DFT results

formula; space group; system; functional; remark; formation energy from the elements [eV/atom]
In4BAsSb4; R3m; -; PBE; -; 0.12
Rh3Cr2Sr6O15; R32; -; PBE+U; -; -2.41
Pb2HfZrO6; P4/mmm; -; LDA; doubtful: it includes the strain energy of another functional's geometry; -2.88
ZrHf7N8; P-6m2; -; PBEsol; -; -1.95
VNbTiN3; P-6m2; P-6m2 configuration, 14% heteroatomic pairs; PBE; -; -1.21
NiCo2Si6; Cmmm; -; PET-OMat-S (machine-learned potential); -; -0.44
HfGe2SiO8; C2; -; MACE-MPA-0 (machine-learned potential); -; -2.48
Zr4CBi4; I4/mmm; -; PBE; doubtful: it includes the strain energy of another functional's geometry; 0.25